formula	symmetry	case	theory	remark	result
WZnBa2Se6	Fm-3m	-	DFT-LDA	doubtful: it includes the strain energy of another functional's geometry	ΔEf -0.85 eV/atom
VB2	R-3m	+1.6% uniaxial strain along [0001], other dimensions held	SevenNet-0 (machine-learned potential)	-	total energy per atom referenced to zero strain 2.970 meV/atom; stress along the uniaxial loading direction (positive for tension) 6.843 GPa
FePtCa2N	P4/mmm	-	GGA-PBEsol	-	atomic volume 16.8 A^3/atom
ZnSrAsH	P3m1	-	GGA-PBEsol	-	atomic volume 17.9 A^3/atom
Zn5Mg3O8	P3m1	-	r²SCAN	-	ΔEf -2.09 eV/atom
AlZnV4C2	P-6m2	-	optB86b-vdW	-	atomic volume 11.9 A^3/atom
FeCrV4	P4/mmm	(001) biaxial strain, ε = +2%	PET-OMAD-S (machine-learned potential)	-	softest optical mode frequency at q = 0 (negative if unstable) 105.4 cm⁻¹
Mn3Al2Nb	P4/mmm	-	HISS	-	calculated VBM–CBM gap 0.00 eV